Within PW91, a (110)-oriented film of LiCl (about 7 Å thick) is found to have an ionisation energy of 6.83 eV. Within PBEsol, an Al substitutional (site 2 of 2) in R8 Si (space group R-3, #148) (1 in 32) is found to have a ΔE_sub of 0.62 eV.